Calculated properties

| Compound | Space group | System | Theory | Volume [Å³/atom] |
|---|---|---|---|---|
| Zn2Mg2SeTe3 | R3m | -2% uniaxial strain along [11-20] | GGA-PBEsol | 29 |